With r2SCAN+rVV10, we obtain for GeAs2Te4 in R-3m (+2.4% biaxial strain in the (0001) plane) an atomic volume of 28.3 Å3/atom.